{"formula": "CaAlGa3O7", "sg": "P1", "case": "+2% uniaxial strain along [010], other dimensions held", "xc": "GGA-PBEsol", "energy relative to the unstrained cell [meV/atom]": 2.419, "uniaxial stress, positive in tension [GPa]": 2.899}
{"formula": "MgPb4Se4S", "sg": "Immm", "xc": "PET-MAD-S 1.6 (machine-learned potential)", "volume [Å³ per atom]": 27.4}
{"formula": "Mg2ZnSTe2", "sg": "Imm2", "xc": "r²SCAN", "remark": "without LO-TO splitting", "highest zone-center phonon [cm⁻¹]": 324}
{"formula": "Mg2Si", "sg": "P-62m", "xc": "rSCAN", "density of states within about 0.2 eV of the Fermi level [states/eV per atom]": 0.197}
{"formula": "SnSi4C", "sg": "Imm2", "case": "at 8 GPa", "xc": "GGA-PBEsol", "lowest optical phonon at the zone centre (negative if imaginary) [cm⁻¹]": 71.03}
{"formula": "Ti3Ge", "sg": "Pm-3n", "case": "on the lattice of Ti3Sn", "xc": "DFT-LDA", "computed band gap [eV]": 0.00}
{"formula": "MgZnCd2Se4", "sg": "Cm", "xc": "MACE-MPA-0 (machine-learned potential)", "formation energy [eV per atom]": -0.80}
{"formula": "InGa2BSb3P", "sg": "Cm", "case": "+1% biaxial strain in the (010) plane", "xc": "r²SCAN", "longest distance from In to its first shell of neighbours [Å]": 2.757, "strain normal to the (010) plane [%]": -0.871}